DFT results

At the GGA-PBE level, HfSnGeSi3N8 (Pm) shows an E_mix (ref. Sn2GeSi3N8 and Hf2GeSi3N8, both Pm) of 5.207 meV per atom.